MgCuAgTiS4 (I-4) by AM05 → frequency of the highest optical mode at Γ in the computed cell 415.9 cm-1
Ag2HgSiOSe3 (Cm, no. 8) by SevenNet-0 (machine-learned potential) → frequency of the highest optical mode at Γ in the computed cell 895.8 cm-1
In2Al2SeS3 (Cm, no. 8) by SevenNet-0 (machine-learned potential) → frequency of the highest optical mode at Γ in the computed cell 450.5 cm-1
Ba3SrTaNbO9 (P3m1, no. 156) by SevenNet-l3i5 (machine-learned potential) → frequency of the highest optical mode at Γ in the computed cell 800.4 cm-1
Pb2GeO4 (Fddd, no. 70) by PBEsol0 → frequency of the highest optical mode at Γ in the computed cell 764.2 cm-1
Sr6TiMnSn2O14 (Amm2, no. 38) by GGA-PBEsol → frequency of the highest optical mode at Γ in the computed cell 881.9 cm-1, largest local magnetic moment (spin contribution) 2.453 Bohr magnetons
Os5Ru4As6 (R3) by SevenNet-0 (machine-learned potential) → frequency of the highest optical mode at Γ in the computed cell 235.5 cm-1, formation energy referenced to the P-3m1 phases of Ru3As2 and Os3As2 -11.88 meV atom⁻¹
Zn2SeO3 (Pn-3m, no. 224) by MACE-MPA-0 (machine-learned potential) → frequency of the highest optical mode at Γ in the computed cell 348.8 cm-1
Ni7RuSi12 (C222, no. 21) by MACE-MPA-0 (machine-learned potential) → frequency of the highest optical mode at Γ in the computed cell 416.2 cm-1
MoWRh4 (P-1) by SevenNet-0 (machine-learned potential) → frequency of the highest optical mode at Γ in the computed cell 210.0 cm-1, formation energy referenced to the Cmcm phases of MoRh2 and WRh2 4.011 meV atom⁻¹
Hf3ZrCr2Mn6 (R3m, no. 160) by SevenNet-0 (machine-learned potential) → frequency of the highest optical mode at Γ in the computed cell 270.4 cm-1, formation energy referenced to the R-3m phases of Zr2CrMn3 and Hf2CrMn3 -0.477 meV atom⁻¹
ordered MgSe0.5S0.5 (P4/mmm, no. 123) by GGA-PBEsol → frequency of the highest optical mode at Γ in the computed cell 264.9 cm-1, formation energy referenced to the Fm-3m phases of MgSe and MgS 21.89 meV atom⁻¹
Zr5GeN8 (I-4, no. 82) by GGA-PBEsol → frequency of the highest optical mode at Γ in the computed cell 683.1 cm-1
Ra4TeSH4 (Cmmm, no. 65) by PET-MAD-S 1.6 (machine-learned potential) → frequency of the highest optical mode at Γ in the computed cell 804.7 cm-1, formation energy referenced to the I4/mmm phases of Ra2TeH2 and Ra2SH2 31.09 meV atom⁻¹
Ba2SrPb2Nb4O15 (P3m1) by MACE-MPA-0 (machine-learned potential) → frequency of the highest optical mode at Γ in the computed cell 822.7 cm-1
SrPd2As3P (Imm2, no. 44) by MACE-MPA-0 (machine-learned potential) → frequency of the highest optical mode at Γ in the computed cell 335.1 cm-1